compound; symmetry; system; method; remark; result
Ag₀.₁₂₅Cu₀.₈₇₅InSe₂; I-42d, #122; disordered solid solution; r2SCAN+rVV10; -; V/N 24.6 Å3/atom
diamond cubic silicon; Fd-3m, #227; complex formed by a substitutional Al dopant and a substitutional Zn dopant; HSE06 hybrid DFT; -; "(0/-1) CTL above the VBM 0.21 eV; (0/-1) CTL below the CBM 0.93 eV"
CdZn3S4; P-43m; Zn vacancy, in the growth that favours it most; r2SCAN with HSE06 band edges; -; defect formation energy at mid-gap 1.50 eV
Rh₄Si₅ (rhodium silicide); P2₁/m, #11; isolated Ga solute atom; r2SCAN meta-GGA; it replaces Si; "enthalpy of dissolution per solute atom at saturation -0.19 eV; solute relaxation volume 1.3 Å³ per solute atom"